Simulation summary

According to r2SCAN+rVV10, a surface O atom (bonded to Si, and to Ir of the adsorbate; accepting an H bond from O; 0.5 Å below the adsorbate-free surface's top heavy atom) beside the adsorbed product of the step O-H* + Ir(EtCp)(cod) → O-Ir(cod)* + EtCpH (cod = 1,5-cyclooctadiene) on (101)-oriented α-cristobalite SiO2 with a single-silanol surface concentration of 4.9 × 10¹⁴ cm⁻² (coverage 0.61 per nm²) (remark: the product may have lower forms) has an O–Si bond length of 1.59 Å, a bond length between surface O and adsorbate Ir of 2.06 Å and a r(H···A) as hydrogen-bond acceptor from O–H of 2.08 Å.